Crystal & Symmetry & System & Functional & Energy of formation [eV/atom] & observed \\
\hline
AgLuS2 & I41md, No. 109 & - & r2SCAN & -1.5 & - \\
HfTa3Te & P4/nmm, No. 129 & - & r2SCAN+rVV10 & -0.3 & - \\
CoF3Na & R3c, No. 161 & - & r2SCAN+U & -2.6 & - \\
LiMo2BO8 & Pc & - & r2SCAN & -2.2 & - \\
Fe2CoB & Pnma & - & r2SCAN & -0.1 & - \\
CrFeGeRh & F-43m, No. 216 & - & r2SCAN & -0.1 & - \\
BaGe4Ir4Sr & P4/mmm, No. 123 & spin-paired calculation & r2SCAN & -0.7 & - \\
B5CeTa4 & Cmmm, No. 65 & - & PBE & -0.7 & - \\
AlCsHg2Te4 & I-42d, No. 122 & - & PBE & -0.5 & - \\
BF2N2P & Pc, No. 7 & - & optB86b-vdW & -1.6 & - \\
Li2TiO3 & C2/m & - & r2SCAN+U & -2.9 & Li2TiO3 (A): formation enthalpy = -1670.7 kJ/mol (298 K) \\
LiSrAlF6 (lithium strontium hexafluoroaluminate) & F-43m, No. 216 & - & PBE & -3.5 & - \\
CuF6Ni & P-1, No. 2 & - & r2SCAN+U & -1.7 & - \\
AgBiP2Se6 & R3, No. 146 & - & vdW-DF-cx & -0.2 & - \\
BiSbSrZn & Pnma, No. 62 & - & r2SCAN & -0.6 & - \\
Ba3FeN3 & P63/m, No. 176 & - & r2SCAN+rVV10 & -0.8 & - \\
LiAs3Se5 & P-1 & - & r2SCAN & -0.3 & - \\
CuRbSb2Te4 & Cmcm, No. 63 & - & r2SCAN & -0.3 & - \\
La3SbSe6 & Pm, No. 6 & - & r2SCAN+D4 & -1.7 & - \\
LuRe2CP & Cmcm & - & r2SCAN & -0.5 & - \\
(C2H8N)2(Br2)Br2 & P-1 & - & r2SCAN+D4 & -0.3 & - \\
Cr2FeN4 & Fd-3m, No. 227 & - & r2SCAN & -0.2 & - \\
GeLi3 & Cmmm, No. 65 & - & PBE & -0.3 & - \\
AgLiMgSn & F-43m, No. 216 & - & r2SCAN & -0.2 & - \\
LiFeS2 & I222 & - & r2SCAN & -0.9 & - \\
Fe2IrTcO8 & P2 & - & HSE06 & -1.3 & - \\
Pr10Si6O22(CN)N3 & P3 & - & r2SCAN & -3.1 & - \\
LaCrO4 (lanthanum chromate(V)) & I41/amd, No. 141 & - & r2SCAN & -2.8 & - \\
Chevrel-phase Mo3S4 & - & spin-paired calculation & r2SCAN & -0.8 & - \\
BaCo2O4 & Imm2, No. 44 & - & r2SCAN+U & -1.7 & - \\
BiCs3Se3 & P213, No. 198 & - & HSEsol & -1.1 & - \\
BNiRe & Pnma, No. 62 & - & r2SCAN & -0.3 & - \\